First-principles data

| crystal | space group | method | result |
|---|---|---|---|
| FeTiTe | F-43m | r2SCAN, of the electrons alone | refractive index (RI) 4.384; birefringence 0.000 |
| Th2CsSe6 | Immm | r2SCAN+rVV10 | net magnetization 0.00 μB per atom |